crystal	space group	system	functional	remark	result
cubic barium radium telluride (Ba3RaTe4)	No. 221	-	HSE	-	bulk modulus 30 GPa
orthorhombic rubidium carbide (RbC)	No. 62	neutral hydrogen at an interstitial site, 32-atom supercell, Rb-rich conditions	PET-OMat-S+D3(BJ) (machine-learned potential)	-	formation energy 0.02 eV
cubic ordered NaCdAs0.75P0.25	No. 215	-	GGA-PBEsol	-	formation energy -0.31 eV per atom
tetragonal ordered PbS0.8Se0.2(100) slab	No. 87	9.4 Å thick film	HSE12	-	electron affinity 3.08 eV
tetragonal ordered Cd0.5Zn0.5PbAs2	No. 82	-	HSE	doubtful: it includes the strain energy of another functional's geometry	formation energy -0.07 eV per atom
rhombohedral intermetallic Ba3SrPt3	No. 148	neutral strontium vacancy, 28 atoms per supercell, pure elements as reference	PET-MAD-S 1.6 (machine-learned potential)	-	formation energy 2.39 eV
tetragonal magnesium platinum phosphide (MgPt5P)	No. 123	lead on the magnesium site, 1 out of 4	LDA	doubtful: it includes the strain energy of another functional's geometry	substitution energy 2.30 eV
triclinic barium silver fluoride (BaAgF5)	No. 2	(100) surface plane, 8.3 Å thick film	r²SCAN	-	electron affinity 5.66 eV
hexagonal CrSi2	-	-	PBEsol+DMFT	-	largest lasting moment of a d shell in the paramagnet 0.053 μB; largest instantaneous moment of a d shell 1.808 μB
monoclinic intermetallic Ti8CoIr7Rh8	No. 3	-	r²SCAN	-	volume 14.3 Å³ per atom
orthorhombic cadmium tin oxide (Cd2SnO4)	No. 55	neutral tin vacancy, cell size N_atoms = 28	LDA	-	net spin moment of the cell 4 μB; largest spin moment on one atom 0.535 μB
tetragonal intermetallic MgTiIrPt(100) slab	No. 119	8.3 Å thick film	GGA-PBEsol	-	work function 4.47 eV
tetragonal intermetallic Fe3Pt(100) slab	No. 139	9.1 Å thick film	LDA	-	magnetic moment 2.07 μB per atom
monoclinic intermetallic Fe3Ir8(100) slab	No. 12	4.1 Å thick film	HSE	doubtful	work function 5.05 eV
Sc4SiGeO10	I-4m2	-	rigid-ion Morse (force field)	-	bulk modulus 181 GPa
monoclinic intermetallic Fe4Pt2Pd5Ni5	No. 8	-	OFR2	-	density of states within about 0.4 eV of the Fermi level 0.823 states/eV per atom; spin polarisation near the Fermi level -56.96 %; largest spin moment on one atom 3.194 μB
orthorhombic intermetallic Mg2Pd3Cu3	No. 47	neutral antisite magnesium on the copper sublattice (next to 4 Cu, 4 Mg and 4 Pd), cell size N_atoms = 32	HISS	-	density of states within about 0.4 eV of the Fermi level 0.171 states/eV per atom
RaTe	Fm-3m	-	GGA-PBEsol	-	volume 45.6 Å³ per atom
trigonal intermetallic Pt2AuZn7	No. 156	nickel on the platinum site (8-fold site), 1 out of 6	GGA-PBEsol	-	substitution energy 1.22 eV
Sn3Se2S4	Cm	-	LDA	doubtful: it includes the strain energy of another functional's geometry	energy of mixing from SnS2 and SnSe2 in the R-3m structure 6.850 meV/atom
HMnNiO3	Cmc21	neutral Ni vacancy, 24-atom cell, from the pure elements	GAM	doubtful: it includes the strain energy of another functional's geometry	formation energy 1.20 eV
tetragonal yttrium cobalt germanide (YCoGe)	No. 129	-	r²SCAN	-	density of states within about 0.4 eV of the Fermi level 0.784 states/eV per atom
monoclinic HfPt4S4Se6	No. 12	neutral sulfur vacancy (next to 2 Hf and 1 Pt), 30 atoms per supercell, pure elements as reference	PET-OMAD-S+D3(BJ) (machine-learned potential)	-	formation energy 2.37 eV
tetra-auricupride (AuCu)	-	chromium on the copper site, 1 out of 16	vdW-DF2	-	density of states within about 0.4 eV of the Fermi level 0.324 states/eV per atom; spin polarisation near the Fermi level 2.82 %; net spin moment of the cell 3.723 μB; largest spin moment on one atom 3.400 μB